At the r2SCAN level, V_O + 2 F near the a-Al2O3/a-InGaZnO4 interface (depth in a-InGaZnO4 = 0.2 Å, relative to interface 1) (remark: one site in one model; a lower structure may be missing; not checked against measurements) shows a binding energy (positive if bound) relative to 2 separate atoms of interstitial F 6.3 Å into the amorphous InGaZnO4, Fermi level at the VBM of amorphous InGaZnO4 of -0.02 eV and an Eb (positive = bound) vs. 2 isolated interstitial F atoms 6.3 Å into a-InGaZnO4, EF at midgap of a-InGaZnO4 of 1.42 eV.